| Compound | Symmetry | Case | Functional | Calculated minimum direct energy gap [eV] | lab value |
|---|---|---|---|---|---|
| Cd3F2Br4 | I4/mmm, tetragonal | ε_biax = +2.4% in the (001) plane | HSE06@PBE | 2.837 | - |
| YInN2 | Pm, monoclinic | - | MS2 | 1.285 | - |
| GeSe | - | freestanding sheet, under an in-plane biaxial strain of +3% | DFT (LDA) | 1.075 | - |
| InAl2Sb3 | I-4m2 | on the lattice of GaAl2Sb3 | GLLB-SC | 1.742 | - |
| InN | F-43m, cubic | +2% [111] uniaxial strain, lateral dimensions fixed | HSEsol | 0.231 | unstrained InN (zincblende, F-43m): band gap = 0.61 eV (direct) |
| ZrSSe | - | freestanding sheet | DFT-HSE06 | 2.046 | - |
| PbSnSTe | Pmm2 | +3% biaxial strain in the (001) plane | DFT-r2SCAN | 0.286 | - |
| Sr2HfGeO6 | Fm-3m, cubic | at p = 5 GPa | DFT-PBE | 4.922 | - |
| Sc2InN3 | C2/m | - | WC | 1.016 | - |
| OsPAs | Pmn21, orthorhombic | at p = 2 GPa | HSEsol | 1.714 | - |
| Sr4ZrTi3O12 | Pmmm, orthorhombic | - | DFT-HSE06 | 3.636 | - |
| ZnSn3O4 | P4mm | - | optB88-vdW | 1.768 | - |
| GaScAl2O6 | I-42m, tetragonal | - | DFT-HSE06 | 3.786 | - |
| YIn4N5 | C2/m | on the lattice of YSc4N5 | r2SCANh | 2.089 | - |
| PF4I | P4/nmm, tetragonal | - | PW91 | 1.959 | - |
| W3MoS4Se4 | Pmm2, orthorhombic | at p = 2 GPa | rev-vdW-DF2 | 0.835 | - |